Q: What does DFT (r2SCAN) give for Sc2MnTeO8 in Cmmm (NM calculation)?
A: The energy difference ΔE with respect to the ferromagnetically initialised state is 1897 meV per Mn atom.

Q: What does DFT (LDA) give for TaMnSe5 in P21/m (NM calculation) (remark: doubtful: it includes the strain energy of another functional's geometry)?
A: The energy difference ΔE with respect to the ferromagnetically initialised state is -348.8 meV per Mn atom.